DFT results

1. a-InGaZnO$_4$ (cooling rate 3 K/ps), O atom (of a hydroxyl; neighbours Zn at 1.94 Å (which has 4 O), In at 2.11 Å (5 O); H at 0.990 Å; 0.99 Å from the defect) at interstitial H (charge +1; as a hydroxyl; nearest metals Zn at 2.5 Å, In at 2.6 Å, Ga at 2.9 Å, Zn at 2.9 Å and Zn at 3.1 Å): LAK ΔSCF on r²SCAN geometries (remark: a learned potential made the glass; includes a lasting rearrangement of the glass; without the cell's charged background, about 0.2 eV higher per unit of positive charge) O 1s core-level binding energy shift relative to the O average in the defect-free film 1.11 eV